amorphous InGaZnO4, Zn atom (neighbours O at 1.90, 1.99 and 1.99 Å; nearest metal Zn at 2.65 Å; 1.78 Å from the defect) at an O vacancy (charge +1; the missing O was bonded to 1 Ga and 3 Zn; nearest metals Zn at 1.8 Å, Zn at 1.9 Å, Zn at 2.6 Å, Ga at 3.0 Å and In at 3.4 Å) | HSE06 on r2SCAN geometries (remark: a learned potential made the glass; this form is never the stable one in HSE06) | s-orbital spin population in the atom's PAW sphere 0.052 electrons | α minus β p-electron population in the atom's PAW sphere 0.050 electrons | d spin density integrated over the atom's PAW sphere 0.009 electrons